Simulation summary

r²SCAN run on NbV2Al [P4/mmm] finished: Fermi-level density of states = 0.24 per eV per atom
r²SCAN+rVV10 run on Ba6ClI3P2 [C2/m, no. 12] finished: Fermi-level density of states = 0.41 per eV per atom
r²SCAN run on CuCoOS [P21/m] finished: Fermi-level density of states = 0.30 per eV per atom
r²SCAN run on Zr4ZnSn intermetallic [P4/mcc, no. 124] finished: Fermi-level density of states = 0.97 per eV per atom
r²SCAN run on scandium gold silicide Sc3Au4Si2 [C2/m, no. 12] finished: Fermi-level density of states = 0.38 per eV per atom
r²SCAN run on MgPd3Ga intermetallic [Cmcm, no. 63] finished: Fermi-level density of states = 0.37 per eV per atom
r²SCAN run on scandium tungsten aluminum carbide Sc4W2Al3C3 [C2/c, no. 15] finished: Fermi-level density of states = 0.40 per eV per atom
r²SCAN run on MnCo3Pt12 intermetallic [P4/mmm, no. 123] finished: Fermi-level density of states = 0.82 per eV per atom
r²SCAN run on yttrium magnesium silicide YMgSi2 [I41/amd, no. 141] finished: Fermi-level density of states = 0.26 per eV per atom
r²SCAN run on Ba2Mg12Al5 [R-3m] finished: Fermi-level density of states = 0.31 per eV per atom
r²SCAN run on Nb2Co3Ga2 intermetallic [R3m, no. 160] finished: Fermi-level density of states = 0.23 per eV per atom
r²SCAN run on Zr4Co3Ge [Pm] finished: Fermi-level density of states = 0.58 per eV per atom
r²SCAN run on manganese platinum antimonide Mn2Pt9Sb [P4/mmm, no. 123] finished: Fermi-level density of states = 0.71 per eV per atom
r²SCAN run on CoIr [P4/mmm] finished: Fermi-level density of states = 0.96 per eV per atom
r²SCAN run on Co2RhGa3 intermetallic [P4/mmm, no. 123] finished: Fermi-level density of states = 0.24 per eV per atom
r²SCAN run on LuPdAl intermetallic [P-62m, no. 189] finished: Fermi-level density of states = 0.57 per eV per atom